cubic CoNiScSn [F$\bar{4}$3m, #216] | DFT (r2SCAN) | states at the Fermi level: 0.23 per eV per atom
hexagonal CaInMg [P$\bar{6}$2m, #189] | DFT (r2SCAN) | states at the Fermi level per eV per atom of its element (Ca 3d): 0.23 | states at the Fermi level per eV per atom of its element (In 5s): 0.019 | states at the Fermi level per eV per atom of its element (In 5p): 0.44